Formula	Space group	Case	Functional	Remark	Result
Tl2ClBr	#123	-	WC	-	volume 28.4 Å³ per atom
ScGa2Al2N5	#2	-	PBEsol	doubtful: it includes the strain energy of another functional's geometry	energy relative to the C2/m order -2.442 meV/atom
MgCdGa4O8	#216	+2% (001) biaxial strain	PBE	-	volume 11.6 Å³ per atom
Mg4GeSiO8	#156	-1.6% [0001] uniaxial strain	r2SCAN	-	volume 10.6 Å³ per atom
epsilon-InSe	P-6m2	-	PBE+D3(BJ)	-	lowest optical phonon at the zone centre (negative if imaginary) 14.91 cm⁻¹
ScYSi2O7	#5	in the ScInSi2O7 lattice	PBE	-	mean electron mass 2.04 electron masses
CuInW2O8	#3	-	PBEsol	doubtful	hole mass (harmonic mean over directions) 2.824 m_e
Ca2ZrTiO6	#123	in the Pb2ZrTiO6 lattice	PBE	-	mean distance to the nearest neighbour 2.155 Å; mean distance from the Ca site to its 12 nearest neighbours 2.892 Å